Simulation summary

| compound | space group | functional | result |
|---|---|---|---|
| LaScAs<sub>2</sub>O<sub>8</sub> | No. 164 | r²SCAN | calculated change in the smallest direct energy gap per unit volumetric strain -5.28 eV; bulk modulus (K) 106 GPa |
| LiCa2SiN3 | P21/c | r²SCAN | calculated change in the smallest direct energy gap per unit volumetric strain 0.57 eV; bulk modulus (K) 67.6 GPa |
| BaYCo2O5 | P1 | r²SCAN+U | calculated change in the smallest direct energy gap per unit volumetric strain 2.35 eV; relative change in magnetic moment per unit volumetric strain, (dM/M)/(dV/V) 0.29; bulk modulus (K) 135 GPa |
| C<sub>18</sub>H<sub>16</sub>CdN<sub>14</sub>O<sub>2</sub> | No. 2 | r²SCAN+rVV10 | calculated change in the smallest direct energy gap per unit volumetric strain 2.18 eV; bulk modulus (K) 18.5 GPa |
| Ta<sub>2</sub>CeBa<sub>2</sub>N<sub>6</sub> | No. 139 | r²SCAN | calculated change in the smallest direct energy gap per unit volumetric strain -2.21 eV; bulk modulus (K) 128 GPa |
| SnBa<sub>2</sub>CsS<sub>4</sub>Cl | No. 14 | r²SCAN+rVV10 | calculated change in the smallest direct energy gap per unit volumetric strain -1.89 eV; bulk modulus (K) 32.9 GPa |
| SnCuYSeS<sub>2</sub> | No. 63 | r²SCAN | calculated change in the smallest direct energy gap per unit volumetric strain -1.94 eV; bulk modulus (K) 52.0 GPa |
| barium trisulfide | No. 113 | r²SCAN+rVV10 | calculated change in the smallest direct energy gap per unit volumetric strain 0.27 eV; bulk modulus (K) 41.7 GPa |
| Ge<sub>3</sub>AsP<sub>2</sub> | No. 12 | r²SCAN+rVV10 | calculated change in the smallest direct energy gap per unit volumetric strain 5.31 eV; bulk modulus (K) 20.3 GPa |
| ZnSrTeO<sub>5</sub> | No. 15 | r²SCAN | calculated change in the smallest direct energy gap per unit volumetric strain -6.65 eV; bulk modulus (K) 79.7 GPa |
| C15H12BrNO | P21 | r²SCAN+rVV10 | calculated change in the smallest direct energy gap per unit volumetric strain 0.85 eV; bulk modulus (K) 12.1 GPa |
| ZrBaTe<sub>3</sub> | No. 62 | r²SCAN+rVV10 | calculated change in the smallest direct energy gap per unit volumetric strain -2.06 eV; bulk modulus (K) 38.2 GPa |
| La2CoSnO6 | C2/m | r²SCAN+U | calculated change in the smallest direct energy gap per unit volumetric strain 1.54 eV; relative change in magnetic moment per unit volumetric strain, (dM/M)/(dV/V) 0.02; bulk modulus (K) 147 GPa |
| ZrBaSi<sub>2</sub>O<sub>7</sub> | No. 5 | r²SCAN | calculated change in the smallest direct energy gap per unit volumetric strain -6.78 eV; bulk modulus (K) 127 GPa |
| ordered Mg<sub>0.75</sub>Zn<sub>0.25</sub>Te | No. 215 | r²SCAN+rVV10 | calculated change in the smallest direct energy gap per unit volumetric strain -2.80 eV; bulk modulus (K) 41.5 GPa |
| SnHfO<sub>4</sub> | No. 88 | r²SCAN | calculated change in the smallest direct energy gap per unit volumetric strain -7.14 eV; bulk modulus (K) 198 GPa |
| BaFeRhO6 | P312 | r²SCAN+U | calculated change in the smallest direct energy gap per unit volumetric strain -1.46 eV; relative change in magnetic moment per unit volumetric strain, (dM/M)/(dV/V) 0.78; bulk modulus (K) 91.2 GPa |
| ordered WTe<sub>0.5</sub>Se<sub>1.5</sub> | No. 156 | r²SCAN+rVV10 | calculated change in the smallest direct energy gap per unit volumetric strain -1.36 eV; bulk modulus (K) 38.7 GPa |
| Ag<sub>6</sub>V<sub>2</sub>O<sub>13</sub>As<sub>2</sub> | No. 15 | r²SCAN | calculated change in the smallest direct energy gap per unit volumetric strain -0.32 eV; bulk modulus (K) 75.9 GPa |
| zinc selenite | No. 61 | r²SCAN | calculated change in the smallest direct energy gap per unit volumetric strain -1.66 eV; bulk modulus (K) 45.7 GPa |
| CuMn<sub>2</sub>Ti<sub>3</sub>P<sub>6</sub>O<sub>24</sub> | No. 1 | r²SCAN+U | calculated change in the smallest direct energy gap per unit volumetric strain -0.18 eV; relative change in magnetic moment per unit volumetric strain, (dM/M)/(dV/V) 0.03; bulk modulus (K) 125 GPa |
| TaBa<sub>2</sub>N<sub>3</sub> | No. 15 | r²SCAN | calculated change in the smallest direct energy gap per unit volumetric strain 0.82 eV; bulk modulus (K) 65.3 GPa |
| CrCuCaS<sub>3</sub> | No. 11 | r²SCAN | calculated change in the smallest direct energy gap per unit volumetric strain -0.52 eV; relative change in magnetic moment per unit volumetric strain, (dM/M)/(dV/V) 0.30; bulk modulus (K) 68.5 GPa |
| Ca2VO4 | Pbam | r²SCAN+U | calculated change in the smallest direct energy gap per unit volumetric strain 0.33 eV; relative change in magnetic moment per unit volumetric strain, (dM/M)/(dV/V) 0.20; bulk modulus (K) 144 GPa |